Sn_W–H_ad complex in free-standing monolayer 2H-WS2 was studied in HSE06 (remark: the same atoms are lower as another defect; such sites, shapes and spins missed their lab check), where its nearest-neighbour Sn–S distance in charge state +1 equals 2.43 angstrom, its q_Bader(Sn), charge state +1 equals 1.51 e, its nearest-neighbour H–S distance in charge state +1 equals 1.35 angstrom, its Δz of H above the outermost atomic plane (q = +1) equals 1.16 angstrom, its q_Bader(H), charge state +1 equals 0.05 e and its total spin magnetisation (q = 0) equals 1 μ_B.